According to r2SCAN+rVV10, KZnF3(100) [Pm-3m] with a BaO(100) [Fm-3m] overlayer has a work of separation of 2.31 J/m², a shortest distance across of 1.97 Å and an interface dipole of -2.10 eV.
According to r2SCAN+rVV10, Cu2CdSnTe4(001) [I-42m] with an IrO2(110) [P42/mnm] overlayer (remark: this method failed a lab check: work of separation) has a work of separation of 0.970 J/m².
At the r2SCAN+rVV10 level, MoTe2(0001) [P63/mmc] with a SrGeTeO6(0001) [P312] overlayer, coincidence cell 2 shows a work of separation of 0.338 J/m² and a shortest distance across of 3.26 Å.
According to r2SCAN+rVV10, LaRu2(110) [Fd-3m] with a HfB2(0001) [P6/mmm] overlayer, coincidence cell 4 has a work of separation of 6.01 J/m², a shortest distance across of 2.12 Å and a contact potential of 2.61 eV.